DFT results

Ba on the K site (Ba_K) in phase III nitrate of potash (1 in 7) was studied in GGA-PBE (remark: doubtful: it relaxed to a cell whose proportions differ from the given one's by over 8%), where its substitution energy E_sub equals -0.96 eV.
Within GGA-PBEsol, Bi on the Zr site (Bi_Zr) (site 2 of 2) in ordered Hf0.25Zr0.75O2 (space group Pmm2, no. 25) (1 in 6) is found to have a substitution energy E_sub of 8.09 eV.
Se substituting for S in 2H-TaS2 (space group P63/mmc) (1 in 16) was studied in MACE-MPA-0 (machine-learned potential) (remark: doubtful: it includes the strain energy of another functional's geometry), where its substitution energy E_sub equals 0.26 eV.
Within PET-OMat-S (machine-learned potential), P on the S site (P_S) in PaSO (space group F-43m, no. 216) (1 in 8) is found to have a substitution energy E_sub of 1.16 eV.
Within WC, Bi substituting for S in NaLuS2 (space group R-3m) (1 in 14) (remark: doubtful: it includes the strain energy of another functional's geometry) is found to have a substitution energy E_sub of 4.74 eV.
Within SevenNet-l3i5 (machine-learned potential), C on the N site (C_N) (site 2 of 3) in In3GaN3As (space group Cm, no. 8) (under +1% of biaxial strain in the (11-20) plane (on the ordered crystal's own axes), 1 in 12) is found to have a substitution energy E_sub of 1.53 eV.
Within GGA-PBEsol, O on the N site (O_N) (next to 3 Si) in ordered Ge1.5Si1.5N4 (space group R3, no. 146) (1 in 16) is found to have a substitution energy E_sub of 0.49 eV.
Within WC, S substituting for N in In3NP2 (space group P3m1) (1 in 4) (remark: doubtful: it includes the strain energy of another functional's geometry) is found to have a substitution energy E_sub of -2.26 eV.
C substituting for N (next to 3 Al and 1 Ga) in GaAlN2 (space group P3m1) (1 in 18) was studied in r²SCAN (remark: doubtful: it includes the strain energy of another functional's geometry), where its substitution energy E_sub equals 4.80 eV.
Sn substituting for In (site 2 of 2) in In3GaP4 (space group Amm2) (1 in 12) was studied in GGA-PBE (remark: doubtful: it includes the strain energy of another functional's geometry), where its substitution energy E_sub equals 0.96 eV.
Sr substituting for Ca (5-fold site) in Ca4AlBi (space group P4mm) (1 in 16) was studied in GGA-PBE, where its substitution energy E_sub equals -0.16 eV.
Within vdW-DF-cx, B substituting for C in CaCdC2O6 (space group R-3) (1 in 8) (remark: doubtful: it includes the strain energy of another functional's geometry) is found to have a substitution energy E_sub of -0.94 eV.
Within optB88-vdW, B on the Si site (B_Si) (site 4 of 10) in Ge2Si5 (space group R3m, no. 160) (1 in 30) (remark: doubtful: it includes the strain energy of another functional's geometry) is found to have a substitution energy E_sub of 0.71 eV.
Within GGA-PBE, Ge on the Si site (Ge_Si) in PtPdSi (space group F-43m, no. 216) (1 in 8) is found to have a substitution energy E_sub of 0.81 eV.
Within optB88-vdW, Pb on the Sc site (Pb_Sc) in ScTiN2 (space group P4/mmm, no. 123) (1 in 8) (remark: doubtful: it includes the strain energy of another functional's geometry) is found to have a substitution energy E_sub of 9.45 eV.
Within r²SCAN, K on the La site (K_La) (8-fold site) in La5Pb3 (space group P6_3/mcm, no. 193) (1 in 20) is found to have a substitution energy E_sub of 1.15 eV.
Within MACE-MPA-0 (machine-learned potential), S substituting for N (site 3 of 5) in B6N5P (space group Cm) (1 in 15) is found to have a substitution energy E_sub of 3.24 eV.
Within PET-OMat-S (machine-learned potential), Zr substituting for Hf (site 3 of 5) in Hf5VC2N4 (space group Cm) (1 in 15) is found to have a substitution energy E_sub of 0.03 eV.
Within PBEsol+D3(BJ), As substituting for Te in trigonal Te (space group P3121) (1 in 27) (remark: doubtful: it includes the strain energy of another functional's geometry) is found to have a substitution energy E_sub of 0.01 eV.
Within PET-OMat-S (machine-learned potential), Zn on the Ga site (Zn_Ga) in ordered Al1.5Ga0.5O3 (space group R3, no. 146) (1 in 4) is found to have a substitution energy E_sub of 2.19 eV.
Sc on the Nb site (Sc_Nb) in TaNbC (space group P3m1, no. 156) (1 in 9) was studied in SevenNet-l3i5 (machine-learned potential), where its substitution energy E_sub equals 0.04 eV.
Pb on the Al site (Pb_Al) in CoAl3 (space group Pm-3m, no. 221) (1 in 24) was studied in PET-MAD-S 1.6 (machine-learned potential), where its substitution energy E_sub equals 2.94 eV.
Within optB88-vdW, Sb substituting for W in WMoS4 (space group P-6m2) (1 in 4) (remark: doubtful: it includes the strain energy of another functional's geometry) is found to have a substitution energy E_sub of 5.45 eV.
Within GGA-PBEsol, N on the C site (N_C) (site 2 of 3) in ZrTa4C5 (space group R-3m, no. 166) (1 in 20) (remark: doubtful) is found to have a substitution energy E_sub of -1.56 eV.
Within GGA-PBEsol, Ba on the K site (Ba_K) (14-fold site) in K3Au3Sb2 (space group R-3m, no. 166) (1 in 12) (remark: doubtful) is found to have a substitution energy E_sub of -0.67 eV.
N substituting for O (next to 2 Ga) in InGaO3 (space group R32) (1 in 24) was studied in SevenNet-l3i5+D3(BJ) (machine-learned potential), where its substitution energy E_sub equals 4.42 eV.
Al on the Ge site (Al_Ge) (site 2 of 2) in ordered Sn0.5Ge0.5C (space group P3m1, no. 156) (1 in 8) was studied in PBE+D3(BJ) (remark: doubtful: it includes the strain energy of another functional's geometry), where its substitution energy E_sub equals -0.18 eV.
S on the Cl site (S_Cl) in ordered CsCl0.5Br0.5 (space group P4/mmm, no. 123) (1 in 8) was studied in r²SCAN+rVV10 (remark: doubtful: it includes the strain energy of another functional's geometry), where its substitution energy E_sub equals 3.56 eV.
Ti on the Hf site (Ti_Hf) in HfNbAlC (space group P-3m1, no. 164) (1 in 8) was studied in PET-OMat-S (machine-learned potential), where its substitution energy E_sub equals 0.02 eV.
Within DFT-LDA, I on the Se site (I_Se) in Hf2ZrS5Se (space group P3m1, no. 156) (1 in 4) (remark: doubtful: it includes the strain energy of another functional's geometry) is found to have a substitution energy E_sub of -0.03 eV.
Within MACE-MPA-0 (machine-learned potential), Fe on the Mo site (Fe_Mo) in TaMoS2Se2 (space group P-6m2, no. 187) (under -3% of biaxial strain in the (0001) plane (on the ordered crystal's own axes), 1 in 4) (remark: doubtful: it includes the strain energy of another functional's geometry) is found to have a substitution energy E_sub of 2.45 eV.
Mo substituting for Ti in SiTiN2 (space group R-3m) (1 in 7) was studied in PET-OMat-S (machine-learned potential), where its substitution energy E_sub equals 2.15 eV.